Calculated properties

Formula, Symmetry, System, Method, Remark, Result
Mn3Ge5Br16, Cm, "neutral Ge vacancy, Ge-rich", r2SCAN meta-GGA, -, ΔE_f 0.9 eV
TaVCo, Amm2, -, r2SCAN meta-GGA, -, E_f -0.2 eV per atom
tetragonal BaBiFMg, #129, substitutional Pb on the Bi site, "the study of a defect (r2SCAN+rVV10, against HSE06's band edges)", -, mid-gap defect formation energy in the most favourable chemical-potential limit 0.28 eV
tetragonal ErGe2Ni2, #139, -, r2SCAN meta-GGA, 4f moments left out, magnetic moment per atom 0.0 μB per atom